Simulation summary

r2SCAN meta-GGA gives Mg$_2$Zr$_2$Ag [I4/mmm] a Zr 4d electron count per atom (filled states) of 3.2, a DOS-weighted average of E − E$_F$ over occupied Zr 4d states of -1.48 eV, an Ag 4d electron count per atom (filled states) of 9.9 and a DOS-weighted average of E − E$_F$ over occupied Ag 4d states of -5.40 eV.
r2SCAN meta-GGA gives Zr$_3$Co$_2$Sn$_3$ [Cmcm] a Zr 4d electron count per atom (filled states) of 3.1, a DOS-weighted average of E − E$_F$ over occupied Zr 4d states of -2.05 eV, a Co 3d electron count per atom (filled states) of 7.9, a DOS-weighted average of E − E$_F$ over occupied Co 3d states of -2.03 eV, a Sn 5s electron count per atom (filled states) of 1.3 and a DOS-weighted average of E − E$_F$ over occupied Sn 5s states of -8.17 eV.
r2SCAN+U predicts that BaTi$_{10}$O$_{20}$ [P$\bar{1}$] has an effective electron mass at 13° to the [111] direction of 3.6 m_0, an effective electron mass at 26° to the [1$\bar{1}$$\bar{1}$] direction of 7.2 m_0 and an effective electron mass at 14° to the [01$\bar{1}$] direction of 11 m_0.
r2SCAN meta-GGA gives AuTiS$_2$ [R$\bar{3}$m] an elastic modulus c$_{11}$ of 122 GPa, an elastic modulus c$_{12}$ of 33.8 GPa, an elastic modulus c$_{13}$ of 71.9 GPa, an elastic modulus c$_{33}$ of 343 GPa, an elastic modulus c$_{44}$ of 19.2 GPa and an elastic modulus c$_{14}$ of -3.0 GPa.
r2SCAN+rVV10 predicts that BaHfBi$_2$ [R$\bar{3}$m] has a PDOS(E$_F$) of barium 5d orbitals per eV per atom of Ba of 0.18, a PDOS(E$_F$) of hafnium 5d orbitals per eV per atom of Hf of 0.27, a PDOS(E$_F$) of bismuth 6s orbitals per eV per atom of Bi of 0.001 and a PDOS(E$_F$) of bismuth 6p orbitals per eV per atom of Bi of 0.12.
r2SCAN meta-GGA predicts that NbWPd6 [Pmm2] has a bandgap calculated with spin–orbit coupling (SOC) of 0.00 eV.
r2SCAN+rVV10 gives C$_{20}$H$_{12}$Cl$_4$N$_2$O$_2$ [P$\bar{1}$] an energy above the hull (EAH) of 329 meV per atom, a cohesive energy per atom of 5.16 eV per atom and a mass per unit volume of 1.66 g/cm³.
r2SCAN meta-GGA gives ScPdSn$_4$ [I4/mcm] a ρλ product along the least favorable axis of 22.4 ×10⁻¹⁶ Ω m².